zinc-blende ZnS(110) with one H2S per top-layer Zn, one third dissociated to SH + H, Mo atom (bonded to 2 O and 2 Cl, and to S of the surface) of intact adsorbed MoO2Cl2, surface concentration Γ = 0.82 nm⁻²
functional: r²SCAN+rVV10
remark: the surface is metastable, as it has a lower form
smallest bond length d(Mo–O): 1.68 Å
maximum Mo–O bond length: 1.71 Å
smallest bond length d(Mo–Cl): 2.28 Å
maximum Mo–Cl bond length: 2.34 Å
Mo–S(surf) bond length: 2.66 Å
height z (z = 0 at the top heavy atom of the adsorbate-free surface): 2.0 Å